Calculated properties

HSE06 on r²SCAN geometries gives an In atom (bonded to 5 O; 3.61 Å from the defect) at an O vacancy (charge 0; the missing O was bonded to 4 In; nearest metals In at 1.7 Å, In at 1.9 Å, In at 2.4 Å, In at 2.7 Å and In at 3.6 Å) in amorphous In-Ga-Zn oxide (In:Ga:Zn = 2:1:1) (remark: such values missed their lab check, which had only other elements; a learned potential made the glass) a C_Q (e²qQ/h) of ¹¹⁵In of 173 MHz.